DFT results

According to PET-MAD-S 1.6 (machine-learned potential), AuSn2 (I4/mmm) (-1.2% biaxial strain in the (001) plane) has a strain energy E_s of 1.331 meV atom⁻¹ and an average in-plane stress (tensile positive) of -0.777 GPa.
According to rigid-ion Morse (force field), reidite (ZrSiO4) ((001)-plane biaxial strain: -1%) has a strain energy E_s of 3.916 meV atom⁻¹ and an average in-plane stress (tensile positive) of -6.429 GPa.